First-principles data

compound & symmetry & functional & DOS within ~0.2 eV of E$_F$ [states/eV per atom] \\
\hline
V$_7$Ru & I4/mmm & DFT-PBEsol & 1.084 \\
CdPt$_4$PdSb & P4/mmm & DFT-PBEsol & 0.387 \\